First-principles data

r²SCAN with spin–orbit coupling predicts that holes in Rb2KYF6 (space group P21/c) (remark: The holes are so heavy that they may hop rather than move in bands, which the calculation assumes) has a Seebeck coefficient at 900 K (doping 1e+18 per cm³) of 962 μV/K, a Seebeck coefficient at 900 K (doping 1e+19 per cm³) of 764 μV/K, a Seebeck coefficient at 900 K (doping 1e+20 per cm³) of 566 μV/K and a Seebeck coefficient at 900 K (doping 1e+21 per cm³) of 368 μV/K.

r²SCAN with spin–orbit coupling predicts that p-type carriers in Mg4 S1 Te3 (space group Pmm2, #25) has a Seebeck coefficient at 900 K (doping 1e+18 per cm³) of 654 μV/K, a Seebeck coefficient at 900 K (doping 1e+19 per cm³) of 455 μV/K, a Seebeck coefficient at 900 K (doping 1e+20 per cm³) of 259 μV/K and a Seebeck coefficient at 900 K (doping 1e+21 per cm³) of 100 μV/K.

r²SCAN with spin–orbit coupling predicts that conduction-band electrons in Al1 Ga7 Sb8 (space group F-43m, #216) (remark: The undoped crystal's own electrons and holes change the coefficient by 10 μV/K or more up to 10¹⁸ per cm³ at 600 K and up to 10¹⁹ at 900 K, and the second set's often at heavier doping and lower temperature too. Those values hang on the gap, and on giving electrons and holes the same relaxation time. r2SCAN usually makes a gap too narrow. HSE06 gives these bands a gap of 0.76 eV) has a Seebeck coefficient at 900 K (doping 1e+18 per cm³) of -242 μV/K, a Seebeck coefficient at 900 K (doping 1e+19 per cm³) of -322 μV/K and a Seebeck coefficient at 900 K (doping 1e+20 per cm³) of -180 μV/K.

HSE06 with spin–orbit coupling predicts that conduction-band electrons in Ba1 Ge1 O6 Te1 (space group P-6c2, #188) has a Seebeck coefficient at 900 K (doping 1e+18 per cm³) of -550 μV/K, a Seebeck coefficient at 900 K (doping 1e+19 per cm³) of -353 μV/K and a Seebeck coefficient at 900 K (doping 1e+20 per cm³) of -170 μV/K.

r²SCAN with spin–orbit coupling gives p-type carriers in cubic BaSnO3 a Seebeck coefficient at 900 K (doping 1e+18 per cm³) of 853 μV/K, a Seebeck coefficient at 900 K (doping 1e+19 per cm³) of 656 μV/K, a Seebeck coefficient at 900 K (doping 1e+20 per cm³) of 457 μV/K and a Seebeck coefficient at 900 K (doping 1e+21 per cm³) of 261 μV/K.

HSE06 with spin–orbit coupling predicts that conduction-band electrons in Al1 As8 In7 (space group F-43m, #216) has a Seebeck coefficient at 900 K (doping 1e+18 per cm³) of -255 μV/K and a Seebeck coefficient at 900 K (doping 1e+19 per cm³) of -113 μV/K.

HSE06 with spin–orbit coupling gives p-type carriers in As1 Ba1 O6 V1 (space group P2_1/c, #14) a Seebeck coefficient at 900 K (doping 1e+18 per cm³) of 779 μV/K, a Seebeck coefficient at 900 K (doping 1e+19 per cm³) of 581 μV/K, a Seebeck coefficient at 900 K (doping 1e+20 per cm³) of 382 μV/K and a Seebeck coefficient at 900 K (doping 1e+21 per cm³) of 183 μV/K.

HSE06 with spin–orbit coupling gives electrons in HgVO3 (space group P-1) a Seebeck coefficient at 900 K (doping 1e+18 per cm³) of -760 μV/K, a Seebeck coefficient at 900 K (doping 1e+19 per cm³) of -562 μV/K, a Seebeck coefficient at 900 K (doping 1e+20 per cm³) of -365 μV/K and a Seebeck coefficient at 900 K (doping 1e+21 per cm³) of -176 μV/K.

HSE06 with spin–orbit coupling gives conduction-band electrons in Ac1 Cl1 O1 (space group P4/nmm, #129) a Seebeck coefficient at 900 K (doping 1e+18 per cm³) of -551 μV/K, a Seebeck coefficient at 900 K (doping 1e+19 per cm³) of -354 μV/K and a Seebeck coefficient at 900 K (doping 1e+20 per cm³) of -170 μV/K.

r²SCAN with spin–orbit coupling gives conduction-band electrons in Fe1 P1 Ta1 (space group Pnma, #62) (remark: The undoped crystal's own electrons and holes change the coefficient by 10 μV/K or more up to 10²¹ per cm³ at 300 K, up to 10²¹ at 600 K and up to 10²¹ at 900 K, and the second set's often at heavier doping and lower temperature too. Those values hang on the overlap, and on giving electrons and holes the same relaxation time. r2SCAN can close a real gap. HSE06 gives these bands no gap) a Seebeck coefficient at 900 K (doping 1e+18 per cm³) of -3 μV/K, a Seebeck coefficient at 900 K (doping 1e+19 per cm³) of -4 μV/K, a Seebeck coefficient at 900 K (doping 1e+20 per cm³) of -4 μV/K and a Seebeck coefficient at 900 K (doping 1e+21 per cm³) of -6 μV/K.

HSE06 with spin–orbit coupling predicts that electrons in Cs2P3 (space group Fmmm) has a Seebeck coefficient at 900 K (doping 1e+18 per cm³) of -693 μV/K, a Seebeck coefficient at 900 K (doping 1e+19 per cm³) of -496 μV/K, a Seebeck coefficient at 900 K (doping 1e+20 per cm³) of -301 μV/K and a Seebeck coefficient at 900 K (doping 1e+21 per cm³) of -118 μV/K.

r²SCAN with spin–orbit coupling predicts that holes in KHTeOF4 (space group P21) (remark: The holes are so heavy that they may hop rather than move in bands, which the calculation assumes) has a Seebeck coefficient at 900 K (doping 1e+18 per cm³) of 849 μV/K, a Seebeck coefficient at 900 K (doping 1e+19 per cm³) of 651 μV/K, a Seebeck coefficient at 900 K (doping 1e+20 per cm³) of 452 μV/K and a Seebeck coefficient at 900 K (doping 1e+21 per cm³) of 250 μV/K.

r²SCAN with spin–orbit coupling gives p-type carriers in Cd2 I1 P3 (space group C2/c, #15) a Seebeck coefficient at 900 K (doping 1e+18 per cm³) of 707 μV/K, a Seebeck coefficient at 900 K (doping 1e+19 per cm³) of 511 μV/K, a Seebeck coefficient at 900 K (doping 1e+20 per cm³) of 317 μV/K and a Seebeck coefficient at 900 K (doping 1e+21 per cm³) of 141 μV/K.

r²SCAN with spin–orbit coupling gives p-type carriers in F5 Sc1 Zn1 (space group C2/c, #15) a Seebeck coefficient at 900 K (doping 1e+18 per cm³) of 800 μV/K, a Seebeck coefficient at 900 K (doping 1e+19 per cm³) of 602 μV/K, a Seebeck coefficient at 900 K (doping 1e+20 per cm³) of 404 μV/K and a Seebeck coefficient at 900 K (doping 1e+21 per cm³) of 207 μV/K.

r²SCAN with spin–orbit coupling gives p-type carriers in Ag1 S4 Sc1 Sn1 (space group Imma, #74) (remark: The undoped crystal's own electrons and holes change the coefficient by 10 μV/K or more up to 10¹⁹ per cm³ at 600 K and up to 10²⁰ at 900 K, and the second set's often at heavier doping and lower temperature too. Those values, of which some even have their sign reversed, hang on the gap, and on giving electrons and holes the same relaxation time. r2SCAN usually makes a gap too narrow. HSE06 gives these bands a gap of 0.92 eV) a Seebeck coefficient at 900 K (doping 1e+18 per cm³) of -90 μV/K, a Seebeck coefficient at 900 K (doping 1e+19 per cm³) of 65 μV/K, a Seebeck coefficient at 900 K (doping 1e+20 per cm³) of 321 μV/K and a Seebeck coefficient at 900 K (doping 1e+21 per cm³) of 159 μV/K.

r²SCAN with spin–orbit coupling gives electrons in Sr3TeSe2 (space group P-3m1) a Seebeck coefficient at 900 K (doping 1e+18 per cm³) of -632 μV/K, a Seebeck coefficient at 900 K (doping 1e+19 per cm³) of -434 μV/K, a Seebeck coefficient at 900 K (doping 1e+20 per cm³) of -241 μV/K and a Seebeck coefficient at 900 K (doping 1e+21 per cm³) of -82 μV/K.

HSE06 with spin–orbit coupling predicts that p-type carriers in Ga2 S4 Sb1 (space group P4/nnc, #126) has a Seebeck coefficient at 900 K (doping 1e+18 per cm³) of 761 μV/K, a Seebeck coefficient at 900 K (doping 1e+19 per cm³) of 563 μV/K, a Seebeck coefficient at 900 K (doping 1e+20 per cm³) of 365 μV/K and a Seebeck coefficient at 900 K (doping 1e+21 per cm³) of 170 μV/K.

r²SCAN with spin–orbit coupling predicts that p-type carriers in F4 Mg1 Sr1 (space group Cmc2_1, #36) (remark: The holes are so heavy that they may hop rather than move in bands, which the calculation assumes) has a Seebeck coefficient at 900 K (doping 1e+18 per cm³) of 898 μV/K, a Seebeck coefficient at 900 K (doping 1e+19 per cm³) of 699 μV/K, a Seebeck coefficient at 900 K (doping 1e+20 per cm³) of 501 μV/K and a Seebeck coefficient at 900 K (doping 1e+21 per cm³) of 303 μV/K.

HSE06 with spin–orbit coupling gives p-type carriers in O12 S3 Sc2 (space group R-3c, #167) a Seebeck coefficient at 900 K (doping 1e+18 per cm³) of 806 μV/K, a Seebeck coefficient at 900 K (doping 1e+19 per cm³) of 607 μV/K, a Seebeck coefficient at 900 K (doping 1e+20 per cm³) of 410 μV/K and a Seebeck coefficient at 900 K (doping 1e+21 per cm³) of 219 μV/K.

r²SCAN with spin–orbit coupling gives conduction-band electrons in Ge2 La6 Mg1 S14 (space group P3, #143) a Seebeck coefficient at 900 K (doping 1e+18 per cm³) of -709 μV/K, a Seebeck coefficient at 900 K (doping 1e+19 per cm³) of -510 μV/K, a Seebeck coefficient at 900 K (doping 1e+20 per cm³) of -314 μV/K and a Seebeck coefficient at 900 K (doping 1e+21 per cm³) of -126 μV/K.

HSE06 with spin–orbit coupling gives p-type carriers in Ba1 Se3 (space group P-42_1m, #113) a Seebeck coefficient at 900 K (doping 1e+18 per cm³) of 815 μV/K, a Seebeck coefficient at 900 K (doping 1e+19 per cm³) of 617 μV/K, a Seebeck coefficient at 900 K (doping 1e+20 per cm³) of 419 μV/K and a Seebeck coefficient at 900 K (doping 1e+21 per cm³) of 224 μV/K.

r²SCAN with spin–orbit coupling predicts that p-type carriers in Al1 Se2 Sn1 (space group I4/mcm, #140) (remark: The undoped crystal's own electrons and holes change the coefficient by 10 μV/K or more up to 10²¹ per cm³ at 300 K, up to 10²¹ at 600 K and up to 10²¹ at 900 K, and the second set's often at heavier doping and lower temperature too. Those values, of which some even have their sign reversed, hang on the overlap, and on giving electrons and holes the same relaxation time. r2SCAN can close a real gap. HSE06 gives these bands no gap) has a Seebeck coefficient at 900 K (doping 1e+18 per cm³) of -8 μV/K, a Seebeck coefficient at 900 K (doping 1e+19 per cm³) of -8 μV/K, a Seebeck coefficient at 900 K (doping 1e+20 per cm³) of -9 μV/K and a Seebeck coefficient at 900 K (doping 1e+21 per cm³) of -10 μV/K.

HSE06 with spin–orbit coupling predicts that holes in Mg3ZnS4 (space group P-43m) has a Seebeck coefficient at 900 K (doping 1e+18 per cm³) of 811 μV/K, a Seebeck coefficient at 900 K (doping 1e+19 per cm³) of 613 μV/K, a Seebeck coefficient at 900 K (doping 1e+20 per cm³) of 416 μV/K and a Seebeck coefficient at 900 K (doping 1e+21 per cm³) of 223 μV/K.

r²SCAN with spin–orbit coupling gives p-type carriers in Al1 F1 O3 Sr2 (space group P4/nmm, #129) a Seebeck coefficient at 900 K (doping 1e+18 per cm³) of 693 μV/K, a Seebeck coefficient at 900 K (doping 1e+19 per cm³) of 494 μV/K, a Seebeck coefficient at 900 K (doping 1e+20 per cm³) of 296 μV/K and a Seebeck coefficient at 900 K (doping 1e+21 per cm³) of 108 μV/K.

HSE06 with spin–orbit coupling predicts that holes in orthorhombic CaHfO3 (space group Pnma) has a Seebeck coefficient at 900 K (doping 1e+18 per cm³) of 816 μV/K, a Seebeck coefficient at 900 K (doping 1e+19 per cm³) of 618 μV/K, a Seebeck coefficient at 900 K (doping 1e+20 per cm³) of 421 μV/K and a Seebeck coefficient at 900 K (doping 1e+21 per cm³) of 234 μV/K.

HSE06 with spin–orbit coupling predicts that holes in In2SeS2 (space group I41md) has a Seebeck coefficient at 900 K (doping 1e+18 per cm³) of 782 μV/K, a Seebeck coefficient at 900 K (doping 1e+19 per cm³) of 584 μV/K, a Seebeck coefficient at 900 K (doping 1e+20 per cm³) of 386 μV/K and a Seebeck coefficient at 900 K (doping 1e+21 per cm³) of 196 μV/K.

r²SCAN with spin–orbit coupling gives conduction-band electrons in Ag1 Bi1 In4 S8 (space group R3m, #160) (remark: The undoped crystal's own electrons and holes change the coefficient by 10 μV/K or more up to 10¹⁹ per cm³ at 600 K and up to 10¹⁹ at 900 K, and the second set's often at heavier doping and lower temperature too. Those values hang on the gap, and on giving electrons and holes the same relaxation time. r2SCAN usually makes a gap too narrow. HSE06 gives these bands a gap of 0.66 eV) a Seebeck coefficient at 900 K (doping 1e+18 per cm³) of -148 μV/K, a Seebeck coefficient at 900 K (doping 1e+19 per cm³) of -162 μV/K and a Seebeck coefficient at 900 K (doping 1e+20 per cm³) of -90 μV/K.

r²SCAN with spin–orbit coupling predicts that p-type carriers in Mg1 Nb2 O6 (space group C2/m, #12) has a Seebeck coefficient at 900 K (doping 1e+18 per cm³) of 874 μV/K, a Seebeck coefficient at 900 K (doping 1e+19 per cm³) of 676 μV/K, a Seebeck coefficient at 900 K (doping 1e+20 per cm³) of 478 μV/K and a Seebeck coefficient at 900 K (doping 1e+21 per cm³) of 281 μV/K.

HSE06 with spin–orbit coupling predicts that conduction-band electrons in Cl1 Li1 O4 (space group Pnma, #62) has a Seebeck coefficient at 900 K (doping 1e+18 per cm³) of -610 μV/K, a Seebeck coefficient at 900 K (doping 1e+19 per cm³) of -412 μV/K, a Seebeck coefficient at 900 K (doping 1e+20 per cm³) of -222 μV/K and a Seebeck coefficient at 900 K (doping 1e+21 per cm³) of -81 μV/K.

HSE06 with spin–orbit coupling predicts that p-type carriers in Br1 Cs2 N3 (space group P4/mbm, #127) has a Seebeck coefficient at 900 K (doping 1e+18 per cm³) of 768 μV/K, a Seebeck coefficient at 900 K (doping 1e+19 per cm³) of 570 μV/K, a Seebeck coefficient at 900 K (doping 1e+20 per cm³) of 372 μV/K and a Seebeck coefficient at 900 K (doping 1e+21 per cm³) of 177 μV/K.

r²SCAN with spin–orbit coupling predicts that electrons in ErNiBC (space group P4/nmm) (remark: The undoped crystal's own electrons and holes change the coefficient by 10 μV/K or more up to 10²¹ per cm³ at 300 K, up to 10²¹ at 600 K and up to 10²¹ at 900 K, and the second set's often at heavier doping and lower temperature too. Those values, of which some even have their sign reversed, hang on the overlap, and on giving electrons and holes the same relaxation time. r2SCAN can close a real gap) has a Seebeck coefficient at 900 K (doping 1e+18 per cm³) of -7 μV/K, a Seebeck coefficient at 900 K (doping 1e+19 per cm³) of -7 μV/K, a Seebeck coefficient at 900 K (doping 1e+20 per cm³) of -6 μV/K and a Seebeck coefficient at 900 K (doping 1e+21 per cm³) of -6 μV/K.

HSE06 with spin–orbit coupling predicts that electrons in Ga2Se3 (space group I41md) has a Seebeck coefficient at 900 K (doping 1e+18 per cm³) of -665 μV/K, a Seebeck coefficient at 900 K (doping 1e+19 per cm³) of -467 μV/K, a Seebeck coefficient at 900 K (doping 1e+20 per cm³) of -274 μV/K and a Seebeck coefficient at 900 K (doping 1e+21 per cm³) of -112 μV/K.